Calculated properties

hcp Ni
functional: GGA-PBE
magnetization M: 0.62 μB per atom
experimental value: Ni (Fm-3m): saturation moment per atom = 0.6 μB (bulk)